1. SrTcO3 (space group C2/m), Bi substituting for Tc, 1 in 6: PBEsol (remark: doubtful: two programs disagree under PBEsol) substitution energy E_sub 3.23 eV
2. tungsten diphosphide (WP2) (space group C2/m), Sr-for-W substitution, substitution level 1/12: TM (remark: doubtful: it includes the strain energy of another functional's geometry) substitution energy E_sub 3.44 eV
3. CdCs4Pb2Zn (space group C2/m), Ag-for-Cd substitution, substitution level 1/4: PET-OMat-S (machine-learned potential) substitution energy E_sub 0.29 eV
4. D022 niobium trialuminide, Ni-for-Nb substitution, substitution level 1/9: rMS-RPBEl (remark: doubtful: it includes the strain energy of another functional's geometry) substitution energy E_sub 1.52 eV
5. PtSe2Te2Zr (space group P3m1), Cl-for-Se substitution (next to 3 Zr), substitution level 1/8: r²SCAN+D3(BJ) substitution energy E_sub -0.42 eV
6. cubic double perovskite Cl6Cs2InK, Cd-for-In substitution, substitution level 1/4: r2SCAN substitution energy E_sub 2.77 eV
7. Al2CuLiSe4 (space group I-4), Pb-for-Li substitution, substitution level 1/8: PET-OMAD-S (machine-learned potential) substitution energy E_sub 2.73 eV
8. TiAl3-type Pd3In (space group I4/mmm), Ca substituting for Pd (site 2 of 2), 1 in 24: HSE06 substitution energy E_sub -0.13 eV
9. ZrNiSi2 (space group Cmcm), Co substituting for Ni, 1 in 8: PBEsol (remark: doubtful: it relaxed to a cell whose proportions differ from the given one's by over 8%) substitution energy E_sub -0.06 eV
10. FeAl2 (space group Fddd), Mn substituting for Fe, 1 in 16: PBEsol (remark: doubtful: the cell isn't fully relaxed) substitution energy E_sub 0.64 eV
11. Sc2ZnAl3 (space group P63/mmc), Sn substituting for Zn, 1 in 6: PBEsol substitution energy E_sub 0.19 eV
12. MoS2Te2Ti (space group P-6m2), In-for-Mo substitution, substitution level 1/4: rev-vdW-DF2 substitution energy E_sub 3.27 eV